First-principles data

Formula	Symmetry	Case	Theory	Remark	Result
Ti5Sr5O13	No. 83	double counting: following, bands: r2scan, kelvin: 600	r2SCAN+DMFT at 600 K, paramagnetic, with an assumed rate for phonons	with mostly assumed scattering	resistivity at 600 K by DMFT 423 μΩ cm; Seebeck coefficient at 600 K by DMFT -46.5 μV/K
Fe2Ga3Ge	Fd-3m	-	r2SCAN+DMFT at 600 K with a fixed double counting, paramagnetic, with an assumed rate for phonons	with mostly assumed scattering	resistivity at 600 K by DMFT 136 μΩ cm; Seebeck coefficient at 600 K by DMFT -4.5 μV/K
Ni5Fe2Zr2	No. 12	-	r2SCAN+DMFT at 600 K with a fixed double counting, paramagnetic, with an assumed rate for phonons	-	resistivity at 600 K by DMFT 81 μΩ cm
Cr5Se8	No. 12	-	r2SCAN+DMFT at 600 K with a fixed double counting, paramagnetic, with an assumed rate for phonons	-	resistivity at 600 K by DMFT 564 μΩ cm; Seebeck coefficient at 600 K by DMFT 51.5 μV/K